compound  system  theory  remark  result
InGaZnO4 in the amorphous phase  O atom (neighbours Ga at 1.91 Å (which has 4 O), Ga at 1.96 Å (5 O), Ga at 1.97 Å (3 O), In at 2.47 Å (6 O); 3.25 Å from the defect) at an O vacancy (charge 0; the missing O was bonded to 1 Ga and 3 Zn; nearest metals Ga at 1.5 Å, Zn at 1.5 Å, Zn at 2.6 Å, Zn at 2.7 Å and Ga at 3.6 Å), 1 eV line broadening, absolute energy scale set by the measured peak of ZnO  LAK with a full core hole on r2SCAN geometries  such values missed their lab check; a learned potential made the glass  X-ray absorption onset E_onset at the O K edge (0.25 Mb criterion) 532.54 eV; centroid energy of the O K-edge absorption spectrum between 528 and 548 eV 538.84 eV; energy of the 1st of 3 peaks in the oxygen K-edge X-ray absorption spectrum 535.0 eV; absorption peak position E_peak at the O K edge (peak 2 of 3) 537.5 eV; O K-edge XANES peak position (peak 3 of 3) 539.2 eV
tetragonal (P42/nmc) HfO2 with Al on 12.5% of the cation sites, Si on 6.25% of the cation sites and compensating vacancies on 3.12% of the O sites  stress-free, one quasi-random Hf26Al4Si2O62 cell  r2SCAN+rVV10  the tetragonal cell is distorted, and is tetragonal only on average  mean Born dynamical charge of Al 3.17 e; mean Born dynamical charge of Hf 5.08 e; mean Born dynamical charge of Si 3.65 e; mean Born dynamical charge of O -2.45 e
splitting of surface-bound C2H2 into 2 surface-bound CH fragments on the ruthenium/silicon-terminated (110) face of CsCl-type RuSi  -  r2SCAN+rVV10//rev-vdW-DF2  the same calculation in rev-vdW-DF2 missed its lab check  barrier height from the adsorbed reactant to the transition state 1.28 eV; apparent activation energy relative to the gas-phase reactant -0.80 eV
the gas-phase dissociative ionization e⁻ + InMe2 → InMe + CH3⁺ + 2 e⁻  -  r2SCAN-D4//ωB97X-D3(BJ)  not checked against measurements  thermodynamic threshold energy at 0 K 11.22 eV
reaction Ta((CH3)3CN)(N(CH3)2)3(g) + 3 SiH2Cl2(g) → TaSi2(s) + CH3C(CH2)CH3(g) + 2 CH3NCH2(g) + SiCl2(g) + 2 HCN(g) + 9/2 H2(g) + 4 HCl(g)  -  RPBE//rev-vdW-DF2  this method missed its lab check, putting depositions too far uphill  electronic contribution to the reaction energy 9.63 eV; thermodynamic driving force as ΔG of reaction at 200 °C, each gas at 1 bar 1.47 eV; thermodynamic driving force as ΔG of reaction at 300 °C, each gas at 1 bar 0.02 eV; thermodynamic driving force as ΔG of reaction at 400 °C, each gas at 1 bar -1.43 eV
Si substituting for Co at the coincidence interface of Si-terminated CoSi2(111) with N-terminated WC-type TaN(0001)  one antisite atom per 0.86 nm², matched at 7:12 surface cells, rotated by 10.9°, TaN strained by -2.2% and -2.2%  r²SCAN  not checked against measurements; an idealized interface, with no sites tried inside the TaN; a lower structure may exist; the clean interface may be only metastable; the conductor would break within itself first; the fracture surfaces are metastable  antisite free-surface segregation energy, CoSi2 fracture surface vs bulk CoSi2 substitutional site (negative if favourable) -1.47 eV
Rh(CH3C(CH2)CH3)(CO)2* on Al–Rh-terminated RhAl(110)  -  RPBE//rev-vdW-DF2  the same calculation in rev-vdW-DF2 missed its lab check  ΔE_form (ref. Rh(s), CH4(g), H2O(g), H2(g)) 6.43 eV
surface reaction CH3C(CH2)OH_ads → CH2C(CH2)OH_ads + H_ads on single-crystal Ni(111)  -  RPBE//rev-vdW-DF2  not checked against measurements  reaction energy at infinite separation of the adsorbed species 0.09 eV
cyclo[C(CH2CH3)(SiI)CHCHCHCH]* → EtCp* + SiI* on Ni/Si-terminated NiSi(111)  -  RPBE//rev-vdW-DF2  not checked against measurements  reaction energy at infinite separation of the adsorbed species -1.14 eV
amorphous In-Ga-Zn-O (In:Ga:Zn = 3:2:1)  O atom (neighbours Ga at 1.86 Å (which has 4 O), In at 2.12 Å (4 O), In at 2.44 Å (6 O), In at 2.49 Å (6 O); 2.95 Å from the defect) at an O vacancy (charge +1; the missing O was bonded to 3 In and 1 Ga; nearest metals Ga at 1.5 Å, In at 1.9 Å, In at 2.3 Å, In at 2.9 Å and Ga at 3.7 Å)  HSE06 on r2SCAN geometries  a learned potential made the glass; this form is never the stable one in HSE06  site-projected s spin magnetisation (PAW sphere) 0.005 electrons; α minus β p-electron population in the atom's PAW sphere 0.081 electrons
reaction Mo(CH2CCH2)Cp(CO)2* → MoCp(CO)2* + CH2CCH2* on Mo(111)  -  harmonic transition-state theory on rev-vdW-DF2  this method missed its lab check on barriers  log10 of the rate constant of the forward reaction in s⁻¹ at 200 °C 6.3; log10 of the rate constant of the forward reaction in s⁻¹ at 300 °C 7.5; log10 of the rate constant of the forward reaction in s⁻¹ at 400 °C 8.3; log10(k_rev/s⁻¹) at 300 °C, per site at unit coverages 4.5
a-SiO2 surface at a coverage of 4.1 Si-CH3 nm⁻²  etch step (*O)2Si(CH3)2 + HF(g) + H2O(g) → (*O)SiF(CH3)2 + *OH + H2O(g) (HF breaking the Si-O back bond, with H2O as the proton's relay), central Si with r(Si–O) = 1.64, 1.65 Å and r(Si–C) = 1.84, 1.85 Å before reaction, scissile bond 1.65 Å, A_cell = 1.45 nm²  HSE06-D3(BJ)//r2SCAN+rVV10 with a CCSD(T) cluster correction  not checked against measurements; a better way to the gas may need less; may include the release of crowding strain; one patch of a glass that a learned potential made; one site of one small amorphous model  desorption energy E_des of the volatile product 0.16 eV
[Ag(CN)4]3− in water  tetrahedral, singlet, ligand bound by 4 C; ligand, in any protonation state: cyanide  ωB97M-V/SMD//B3LYP-D4 with 12 explicit outer waters  -  sum of IAO charges on the outer-shell water molecules -0.57 e
H-terminated 4H-SiC(0001) (one H per surface Si atom)  band of the bend of SiH bonded to three C (8 modes per cell) at the reacting site after the step Si-H* + HfCl4 → Si-HfCl3* + HCl, A_cell = 1.0 nm²  r2SCAN+rVV10  the product may have lower forms; less sure, as it couples to atoms that were held  intensity-weighted average harmonic wavenumber 787 1/cm; harmonic wavenumber with deuterium substituted for hydrogen 592 1/cm
a single Ge adatom on bare TiN(100)  -  rev-vdW-DF2  not checked against measurements  adatom binding energy relative to the free atom (negative = bound) -3.419 eV
sulfur at a Σ5 (001) twist grain boundary in face-centered cubic copper  on Cu sites, solute coverage 1.56 atoms/nm²  PBEsol + Landauer transport  the same calculation in r2SCAN missed its lab check on pure metals' clean boundaries; the solute changed the boundary's structure; may not be converged  excess specific resistance relative to the clean boundary 0.202 fΩ m²; RA product 0.362 fΩ m²; mean electron reflectance 28.7 %; Landauer conductance per unit cross-sectional area 0.7916 ×10¹⁵ S/m²
monoclinic ZrO2(-111), hydroxylated (4.5 bridging OH per nm²)  reaction C3H9OSi* + H2 → C3H10OSi + H* at a full inhibitor layer of (dimethylamino)trimethylsilane (bound by SiMe3(NMe2) + H* → SiC3H9* + C2H7N; 3.0 per nm²), 1.33 nm² surface unit cell, gas-phase pressure of 10 Pa  transition-state theory on rev-vdW-DF2//r2SCAN+rVV10  r2SCAN+rVV10 missed its lab check on layers' densities and losses; a higher saddle may lie on the way; a lower path may exist  activation energy for reaction out of the adsorbed state from the Arrhenius equation at 250 °C 1.15 eV; log10 of the forward rate constant from the adsorbed state (s⁻¹) at 250 °C -2.4; base-10 logarithm of the reverse rate coefficient in s⁻¹ at 250 °C 11.7; log10 of the fraction of impinging molecules that react at 250 °C -15.6
Si-F bond cleavage in SiH2(SiH3)-F (cluster model of halogen-etched Si) by aqueous OH⁻  3 extra explicit H2O, [etchant] = 1 M, associative pathway  ωB97M-V/C-PCM//B3LYP-D4  this method missed its lab check  G(reactant complex) − G(separated reactants) at 25 °C 40.7 kJ/mol; G_rel of the intermediate (adduct, 25 °C, separated reactants as reference) -25.4 kJ/mol; ΔG_TS2 relative to the free reactants (Si-F breaking, T = 25 °C) -13.6 kJ/mol; Gibbs energy ΔG of the post-reactive complex relative to the reactants at infinite separation (25 °C) -30.6 kJ/mol
neutral I atom interacting with a neutral Ta atom in vacuum  energies in the center-of-mass system, collision at zero impact parameter, lowest state found  scalar-relativistic MP2  not checked against measurements; lacks spin-orbit coupling, which matters here  turning-point distance for a collision energy of 10 eV 1.775 Å; turning-point distance for a collision energy of 30 eV 1.556 Å; turning-point distance for a collision energy of 100 eV 1.264 Å
amorphous oxide of In and Zn in the atomic ratio 5:1  In atom (bonded to 5 O; 3.60 Å from the defect) at an O vacancy holding two H (charge +2; as one H on metal and a hydroxyl; the missing O was bonded to 4 In and 1 Zn; nearest metals Zn at 2.0 Å, In at 2.3 Å, In at 2.6 Å, In at 2.7 Å and In at 2.8 Å)  HSE06 on r2SCAN geometries  such values missed their lab check, which had only other elements; a learned potential made the glass  ¹¹⁵In nuclear quadrupole coupling constant (C_Q) -272 MHz
free-standing HfO2 slab (parent phase: monoclinic P21/c, orientation: (-111), cation layers: 6)  clean surfaces, 1 Ba substituting for Hf and 1 O vacancy per 44 Å² cell, dopants in the surface cation layer  r2SCAN+rVV10  not checked against measurements  average effective coordination number (ECN) of barium atoms 4.9; ⟨d_bond⟩ of Ba 2.577 Å; mean net atomic charge of Ba from Bader analysis 1.61 e; nearest oxygen vacancy–barium distance 1.75 Å; mean change of the bond vectors well away from the dopants 0.01 Å
bare Ru(0001)  reaction [C2H5S]* + Hf(NMe2)4 → NMe2* + [C2H5S]Hf(NMe2)3 (Hf(NMe2)4 = tetrakis(dimethylamido)hafnium) at a full inhibitor layer of diethyl sulfide (bound by Et2S → C2H5S* + C2H5*; 2.5 per nm²), 1.57 nm² cell  rev-vdW-DF2//r2SCAN+rVV10  not checked against measurements  reaction energy from the separated reactants to the separated products 1.98 eV
ZnO (zinc(II) oxide)  C replacing Zn, +2 charge state, C relaxed off-center, excluding scattering by free carriers, orientationally averaged  HSE06 (partly with r2SCAN force constants) + T-matrix and Boltzmann transport  the same calculation in r2SCAN missed its lab check on dopants that give free carriers; the defect's scattering is probably a little low; rough, as an atom is too loosely held to be harmonic  κ_lat(300 K) at a defect concentration of 1×10¹⁷ cm⁻³ 53.7 W/m·K; 300 K lattice thermal conductivity at a defect density of 1E18 cm-3 50.4 W/m·K; phonon thermal conductivity at 300 K and a defect density of 1 × 10¹⁹ cm⁻³ 36.7 W/m·K; lattice heat conductivity for 1 × 10²⁰ defects per cubic centimetre at 300 K 16.7 W/m·K; κph (T = 300 K, n_def = 1 × 10²¹ cm⁻³) 5.05 W/m·K
adatom of H on the Se face on free-standing monolayer MoSSe (Janus 2H)  -  dielectric-dependent range-separated hybrid r2SCAN  the same atoms are lower as another defect; such values missed their lab check  ε(0/+) − Ev 1.10 eV; donor ionization energy (0/+) 1.49 eV; CTL (+1/0) w.r.t. vacuum -5.23 eV; acceptor ionization energy (-/0) 2.06 eV; Ec − ε(-/0) 0.54 eV; CTL (0/-1) w.r.t. vacuum -4.28 eV